Ir$_{3}$Ru$_{3}$V$_{2}$ (R-3m), +1.8% [0001]/[11-20] shear strain
functional: HSE06
calculated band gap: 0.00 eV

ZnAgLaSr (Cm)
functional: r²SCAN+SOC
remark: doubtful: it includes the strain energy of another functional's geometry
formation energy: -0.24 eV/atom

GaIr$_{7}$ (Fm-3m)
functional: rev-vdW-DF2
shear modulus (Hill average): 179.5 GPa
Young's modulus (Hill average): 456.5 GPa
elastic constant C11: 509.2 GPa
elastic constant C12: 244.6 GPa
elastic constant C44: 220.2 GPa
Poisson's ratio (Hill average): 0.271

Ga$_{2}$Se$_{2}$Te (I4$_{1}$md), -1% biaxial strain parallel to (100)
functional: DD-PBE0
calculated band gap: 2.55 eV